Computed values

compound; case; theory; remark; result
C2/m β-Ga2O3 with 2.5% Zr substitution on the Ga sublattice (9.5×10²⁰ dopants/cm³); neutral dopants periodically arranged on sites with 6-fold oxygen coordination, undoped lattice constants from r2SCAN, SOC omitted; HSE06 on r2SCAN geometries; not checked against measurements; "VBM shift upon doping, with host-core alignment -0.039 eV; band-unfolding weight of the VBM state 96 %; zirconium character of the valence band edge 0.0 %; doping-induced conduction band edge shift (aligned at the host cores) -0.058 eV; spectral weight retained by the conduction band edge 97 %; projection of the CBM state onto Zr 0.5 %"
Si:Tl (Fd-3m, [Tl] = 7.7×10²⁰ cm⁻³, 1.56% of Si sites); without spin-orbit coupling, periodic arrangement of neutral dopant atoms, undoped bulk r2SCAN cell dimensions; LAK on r2SCAN geometries; not checked against measurements; "VBM shift upon doping, with host-core alignment 0.275 eV; band-unfolding weight of the VBM state 74 %; thallium character of the valence band edge 12 %; doping-induced conduction band edge shift (aligned at the host cores) 0.049 eV; spectral weight retained by the conduction band edge 97 %; projection of the CBM state onto Tl 1.6 %"
2H-MoS2 (P63/mmc) with P on 2.08% of the S sites (7.7×10²⁰ cm⁻³); bulk layered crystal, periodic array of neutral dopants, at the undoped r2SCAN+rVV10 lattice, no spin-orbit coupling; TASK on r2SCAN+rVV10 geometries; not checked against measurements; "VBM shift upon doping, with host-core alignment 0.108 eV; band-unfolding weight of the VBM state 93 %; phosphorus character of the valence band edge 3.9 %; doping-induced conduction band edge shift (aligned at the host cores) 0.019 eV; spectral weight retained by the conduction band edge 96 %; projection of the CBM state onto P 0.1 %"
P-4m2 phase of Si3Ge in which aluminum substitutes for 4.17% of the silicon atoms (1.5×10²¹ dopants per cm³); ordered alloy, periodic array of neutral dopants, site beside 2 Si and 2 Ge, at the undoped r2SCAN lattice, site symmetry mm2, no spin-orbit coupling; r2SCAN meta-GGA; "not checked against measurements; another form is close in energy, and other methods may prefer it"; "VBM shift upon doping, with host-core alignment 0.181 eV; band-unfolding weight of the VBM state 94 %; aluminum character of the valence band edge 3.8 %; doping-induced conduction band edge shift (aligned at the host cores) 0.094 eV; spectral weight retained by the conduction band edge 98 %; projection of the CBM state onto Al 2.3 %"
2H-MoSe2 (space group P63/mmc) with V replacing 3.12% of the Mo atoms (5.0×10²⁰ cm⁻³); layered bulk, periodic dopants (q = 0), undoped r2SCAN+rVV10 cell, w/o SOC; LAK on r2SCAN+rVV10 geometries; not checked against measurements; "VBM shift upon doping, with host-core alignment 0.070 eV; band-unfolding weight of the VBM state 95 %; vanadium character of the valence band edge 5.6 %; doping-induced conduction band edge shift (aligned at the host cores) 0.030 eV; spectral weight retained by the conduction band edge 99 %; projection of the CBM state onto V 1.8 %"
Si:Sb (Fd-3m, [Sb] = 9.2×10²⁰ cm⁻³, 1.85% of Si sites); without spin-orbit coupling, periodic arrangement of neutral dopant atoms, undoped bulk r2SCAN cell dimensions; TASK on r2SCAN geometries; not checked against measurements; "VBM shift upon doping, with host-core alignment -0.050 eV; band-unfolding weight of the VBM state 99 %; antimony character of the valence band edge 3.9 %; doping-induced conduction band edge shift (aligned at the host cores) -0.083 eV; spectral weight retained by the conduction band edge 98 %; projection of the CBM state onto Sb 4.9 %"
SiGe (F-43m) with Tl on 6.25% of the Ge sites (1.5×10²¹ cm⁻³); ordered alloy, periodic array of neutral dopants, at the undoped r2SCAN lattice, no spin-orbit coupling; r2SCAN meta-GGA; not checked against measurements; "VBM shift upon doping, with host-core alignment 0.306 eV; band-unfolding weight of the VBM state 85 %; thallium character of the valence band edge 9.3 %; doping-induced conduction band edge shift (aligned at the host cores) 0.112 eV; spectral weight retained by the conduction band edge 96 %; projection of the CBM state onto Tl 3.3 %"
Be-doped GaN (P63mc, 1.39% of Ga sites substituted, 6.1×10²⁰ cm⁻³); without spin-orbit coupling, periodic arrangement of neutral dopant atoms, undoped bulk r2SCAN cell dimensions; TASK on r2SCAN geometries; not checked against measurements; "VBM shift upon doping, with host-core alignment 0.053 eV; band-unfolding weight of the VBM state 93 %; beryllium character of the valence band edge 0.3 %; doping-induced conduction band edge shift (aligned at the host cores) 0.042 eV; spectral weight retained by the conduction band edge 100 %; projection of the CBM state onto Be 0.2 %"
SiGe (F-43m) with Al on 1.56% of the Ge sites (3.7×10²⁰ cm⁻³); ordered alloy, periodic array of neutral dopants, at the undoped r2SCAN lattice, no spin-orbit coupling; LAK on r2SCAN geometries; not checked against measurements; "VBM shift upon doping, with host-core alignment 0.064 eV; band-unfolding weight of the VBM state 96 %; aluminum character of the valence band edge 1.6 %; doping-induced conduction band edge shift (aligned at the host cores) 0.026 eV; spectral weight retained by the conduction band edge 99 %; projection of the CBM state onto Al 0.3 %"
InAs (F-43m) with 6.25% of the In atoms replaced by Zn (1.1×10²¹ cm⁻³); periodic dopant array, charge state q = 0, cell fixed to the undoped r2SCAN+rVV10 lattice, no SOC; TASK on r2SCAN geometries; not checked against measurements; "VBM shift upon doping, with host-core alignment 0.097 eV; band-unfolding weight of the VBM state 99 %; zinc character of the valence band edge 2.5 %; doping-induced conduction band edge shift (aligned at the host cores) 0.105 eV; spectral weight retained by the conduction band edge 99 %; projection of the CBM state onto Zn 2.7 %"
2H-WSe2:Re (P63/mmc, [Re] = 6.7×10²⁰ cm⁻³, 4.17% of W sites); bulk layered crystal, periodic array of neutral dopants, at the undoped r2SCAN+rVV10 lattice, site symmetry mm2, no spin-orbit coupling; r2SCAN on r2SCAN+rVV10 geometries; "not checked against measurements; another form is close in energy, and other methods may prefer it"; "VBM shift upon doping, with host-core alignment -0.032 eV; band-unfolding weight of the VBM state 97 %; rhenium character of the valence band edge 4.1 %; exchange splitting of the valence band maximum (minority minus majority spin) 0.035 eV; doping-induced conduction band edge shift (aligned at the host cores) -0.014 eV; spectral weight retained by the conduction band edge 81 %"
Si (Fd-3m) with C on 1.85% of the Si sites (9.2×10²⁰ cm⁻³); periodic array of neutral dopants, at the undoped r2SCAN lattice, no spin-orbit coupling; TASK on r2SCAN geometries; not checked against measurements; "VBM shift upon doping, with host-core alignment 0.004 eV; band-unfolding weight of the VBM state 97 %; carbon character of the valence band edge 1.4 %; doping-induced conduction band edge shift (aligned at the host cores) -0.017 eV; spectral weight retained by the conduction band edge 87 %; projection of the CBM state onto C 4.4 %"
GaAs (F-43m) with 6.25% of the Ga atoms replaced by Be (1.4×10²¹ cm⁻³); without spin-orbit coupling, periodic arrangement of neutral dopant atoms, undoped bulk r2SCAN cell dimensions; r2SCAN meta-GGA; not checked against measurements; "VBM shift upon doping, with host-core alignment 0.080 eV; band-unfolding weight of the VBM state 99 %; beryllium character of the valence band edge 1.0 %; doping-induced conduction band edge shift (aligned at the host cores) 0.157 eV; spectral weight retained by the conduction band edge 98 %; projection of the CBM state onto Be 1.4 %"
Si3Ge (P-4m2) with a substitutional C concentration of 3.8×10²⁰/cm³ (3.12% of Ge lattice sites); periodically doped ordered alloy, neutral impurities, r2SCAN cell parameters from before doping, excluding SOC; LAK on r2SCAN geometries; not checked against measurements; "VBM shift upon doping, with host-core alignment -0.005 eV; band-unfolding weight of the VBM state 98 %; carbon character of the valence band edge 0.5 %; doping-induced conduction band edge shift (aligned at the host cores) -0.026 eV; spectral weight retained by the conduction band edge 88 %; projection of the CBM state onto C 3.9 %"
ZnO (P63mc) with La on 6.25% of the Zn sites (2.6×10²¹ cm⁻³); periodic array of neutral dopants, at the undoped r2SCAN lattice, no spin-orbit coupling; TASK on r2SCAN geometries; not checked against measurements; "VBM shift upon doping, with host-core alignment 0.055 eV; band-unfolding weight of the VBM state 74 %; lanthanum character of the valence band edge 0.1 %; doping-induced conduction band edge shift (aligned at the host cores) -0.030 eV; spectral weight retained by the conduction band edge 87 %; projection of the CBM state onto La 3.5 %"
Sb-doped ZnO (P63mc, 2.08% of Zn sites substituted, 8.8×10²⁰ cm⁻³); periodically repeated neutral impurity with 3m point symmetry, at the pure host's r2SCAN lattice constants, SOC not included; r2SCAN meta-GGA; "not checked against measurements; another form is close in energy, and other methods may prefer it"; "VBM shift upon doping, with host-core alignment 0.024 eV; band-unfolding weight of the VBM state 84 %; antimony character of the valence band edge 0.0 %; doping-induced conduction band edge shift (aligned at the host cores) 0.333 eV; spectral weight retained by the conduction band edge 71 %; projection of the CBM state onto Sb 9.4 %"
tetragonal SnO2 (P42/mnm) with 4.17% of the Sn atoms replaced by Si (1.1×10²¹ cm⁻³); without spin-orbit coupling, periodic arrangement of neutral dopant atoms, undoped bulk r2SCAN cell dimensions; r2SCAN meta-GGA; not checked against measurements; "VBM shift upon doping, with host-core alignment 0.152 eV; band-unfolding weight of the VBM state 85 %; silicon character of the valence band edge 0.0 %; doping-induced conduction band edge shift (aligned at the host cores) -0.045 eV; spectral weight retained by the conduction band edge 99 %; projection of the CBM state onto Si 1.4 %"
R3m-structured InGaZnO4 with 4.9×10²⁰ Hf atoms per cubic centimeter in place of 4% of its Ga atoms; Ga/Zn layer-ordered crystal, periodic neutral dopants, pristine r2SCAN cell, no SOC; r2SCAN meta-GGA; not checked against measurements; "VBM shift upon doping, with host-core alignment -0.015 eV; band-unfolding weight of the VBM state 97 %; hafnium character of the valence band edge 0.1 %; doping-induced conduction band edge shift (aligned at the host cores) 0.012 eV; spectral weight retained by the conduction band edge 99 %; projection of the CBM state onto Hf 0.4 %"
Si3Ge (P-4m2) with a substitutional N concentration of 7.5×10²⁰/cm³ (2.08% of Si lattice sites); ordered alloy, periodic array of neutral dopants, site beside 4 Si, at the undoped r2SCAN lattice, site symmetry m, no spin-orbit coupling; r2SCAN meta-GGA; not checked against measurements; "VBM shift upon doping, with host-core alignment -0.044 eV; band-unfolding weight of the VBM state 87 %; nitrogen character of the valence band edge 2.2 %; exchange splitting of the valence band maximum (minority minus majority spin) -0.031 eV; doping-induced conduction band edge shift (aligned at the host cores) 0.023 eV; spectral weight retained by the conduction band edge 95 %"
ZnO (hexagonal, P63mc) with 6.25% S occupancy on the O site (2.6×10²¹ cm⁻³); without spin-orbit coupling, periodic arrangement of neutral dopant atoms, undoped bulk r2SCAN cell dimensions; r2SCAN meta-GGA; not checked against measurements; "VBM shift upon doping, with host-core alignment 0.333 eV; band-unfolding weight of the VBM state 53 %; sulfur character of the valence band edge 22 %; doping-induced conduction band edge shift (aligned at the host cores) 0.194 eV; spectral weight retained by the conduction band edge 94 %; projection of the CBM state onto S 2.5 %"
Si (Fd-3m) with Bi on 1.56% of the Si sites (7.7×10²⁰ cm⁻³); periodic array of neutral dopants, at the undoped r2SCAN lattice, no spin-orbit coupling; TASK on r2SCAN geometries; not checked against measurements; "VBM shift upon doping, with host-core alignment -0.025 eV; band-unfolding weight of the VBM state 99 %; bismuth character of the valence band edge 3.4 %; doping-induced conduction band edge shift (aligned at the host cores) -0.114 eV; spectral weight retained by the conduction band edge 82 %; projection of the CBM state onto Bi 6.7 %"
Ge:Ga (Fd-3m, [Ga] = 8.1×10²⁰ cm⁻³, 1.85% of Ge sites); non-SOC calculation, ordered array of neutral impurities, host at its undoped r2SCAN lattice constants, conduction band edge defined at L; TASK on r2SCAN geometries; not checked against measurements; "VBM shift upon doping, with host-core alignment 0.116 eV; band-unfolding weight of the VBM state 97 %; gallium character of the valence band edge 3.0 %; doping-induced conduction band edge shift (aligned at the host cores) 0.073 eV; spectral weight retained by the conduction band edge 98 %; projection of the CBM state onto Ga 0.9 %"
ZnO (hexagonal, P63mc) with 6.25% Hf occupancy on the Zn site (2.6×10²¹ cm⁻³); without spin-orbit coupling, periodic arrangement of neutral dopant atoms, undoped bulk r2SCAN cell dimensions; r2SCAN meta-GGA; not checked against measurements; "VBM shift upon doping, with host-core alignment 0.042 eV; band-unfolding weight of the VBM state 67 %; hafnium character of the valence band edge 0.1 %; doping-induced conduction band edge shift (aligned at the host cores) -0.163 eV; spectral weight retained by the conduction band edge 97 %; projection of the CBM state onto Hf 3.2 %"
P-4m2 phase of Si3Ge in which antimony substitutes for 12.5% of the germanium atoms (1.5×10²¹ dopants per cm³); periodically doped ordered alloy, neutral impurities, r2SCAN cell parameters from before doping, excluding SOC; LAK on r2SCAN geometries; not checked against measurements; "VBM shift upon doping, with host-core alignment -0.082 eV; band-unfolding weight of the VBM state 99 %; antimony character of the valence band edge 5.6 %; doping-induced conduction band edge shift (aligned at the host cores) -0.215 eV; spectral weight retained by the conduction band edge 92 %; projection of the CBM state onto Sb 10 %"
heavily yttrium-doped β-Ga2O3 (C2/m) with dopants occupying 4.17% of the gallium sites (1.6×10²¹ atoms/cm³); neutral dopant in a periodic supercell, site coordinated by 6 O, undoped r2SCAN lattice parameters, C_s site symmetry, without SOC; r2SCAN meta-GGA; not checked against measurements; "VBM shift upon doping, with host-core alignment -0.019 eV; band-unfolding weight of the VBM state 94 %; yttrium character of the valence band edge 0.4 %; doping-induced conduction band edge shift (aligned at the host cores) 0.148 eV; spectral weight retained by the conduction band edge 93 %; projection of the CBM state onto Y 0.9 %"
R3m InGaZnO4 with 11.1% of the Zn atoms replaced by Be (1.4×10²¹ cm⁻³); Ga/Zn layer-ordered crystal, periodic neutral dopants, pristine r2SCAN cell, no SOC; HSE06 on r2SCAN geometries; not checked against measurements; "VBM shift upon doping, with host-core alignment -0.042 eV; band-unfolding weight of the VBM state 82 %; beryllium character of the valence band edge 0.1 %; doping-induced conduction band edge shift (aligned at the host cores) 0.009 eV; spectral weight retained by the conduction band edge 100 %; projection of the CBM state onto Be 0.6 %"
R3m InGaZnO4 with 11.1% of the Ga atoms replaced by Ce (1.4×10²¹ cm⁻³); Ga/Zn layer-ordered crystal, periodic neutral dopants, pristine r2SCAN cell, no SOC; HSE06 on r2SCAN geometries; not checked against measurements; "VBM shift upon doping, with host-core alignment 0.023 eV; band-unfolding weight of the VBM state 92 %; cerium character of the valence band edge 0.3 %; exchange splitting of the valence band maximum (minority minus majority spin) 0.003 eV"
Si3Ge (P-4m2) with a substitutional In concentration of 1.9×10²⁰/cm³ (1.56% of Ge lattice sites); periodically doped ordered alloy, neutral impurities, r2SCAN cell parameters from before doping, excluding SOC; TASK on r2SCAN geometries; not checked against measurements; "VBM shift upon doping, with host-core alignment 0.080 eV; band-unfolding weight of the VBM state 84 %; indium character of the valence band edge 3.8 %; doping-induced conduction band edge shift (aligned at the host cores) 0.017 eV; spectral weight retained by the conduction band edge 99 %; projection of the CBM state onto In 0.5 %"
2H-MoS2 (P63/mmc) with P on 1% of the S sites (3.7×10²⁰ cm⁻³); bulk layered crystal, periodic array of neutral dopants, at the undoped r2SCAN+rVV10 lattice, no spin-orbit coupling; LAK on r2SCAN+rVV10 geometries; not checked against measurements; "VBM shift upon doping, with host-core alignment 0.051 eV; band-unfolding weight of the VBM state 96 %; phosphorus character of the valence band edge 1.9 %; doping-induced conduction band edge shift (aligned at the host cores) 0.013 eV; spectral weight retained by the conduction band edge 99 %; projection of the CBM state onto P 0.1 %"
F-43m InAs containing 2.8×10²⁰ cm⁻³ of Ge_In defects (1.56% of In sites); periodic dopant array, charge state q = 0, cell fixed to the undoped r2SCAN+rVV10 lattice, no SOC; TASK on r2SCAN geometries; not checked against measurements; "VBM shift upon doping, with host-core alignment -0.019 eV; band-unfolding weight of the VBM state 99 %; germanium character of the valence band edge 0.1 %; doping-induced conduction band edge shift (aligned at the host cores) -0.125 eV; spectral weight retained by the conduction band edge 90 %; projection of the CBM state onto Ge 4.0 %"
R3m InGaZnO4 with 25% of the Ga atoms replaced by Si (3.1×10²¹ cm⁻³); Ga/Zn layer-ordered crystal, periodic neutral dopants, pristine r2SCAN cell, no SOC; HSE06 on r2SCAN geometries; not checked against measurements; "VBM shift upon doping, with host-core alignment -0.124 eV; band-unfolding weight of the VBM state 92 %; silicon character of the valence band edge 0.1 %; doping-induced conduction band edge shift (aligned at the host cores) -0.383 eV; spectral weight retained by the conduction band edge 98 %; projection of the CBM state onto Si 3.5 %"
ZnO (hexagonal, P63mc) with 6.25% Si occupancy on the Zn site (2.6×10²¹ cm⁻³); without spin-orbit coupling, periodic arrangement of neutral dopant atoms, undoped bulk r2SCAN cell dimensions; TASK on r2SCAN geometries; not checked against measurements; "VBM shift upon doping, with host-core alignment -0.048 eV; band-unfolding weight of the VBM state 67 %; silicon character of the valence band edge 0.0 %; doping-induced conduction band edge shift (aligned at the host cores) -0.481 eV; spectral weight retained by the conduction band edge 91 %; projection of the CBM state onto Si 3.1 %"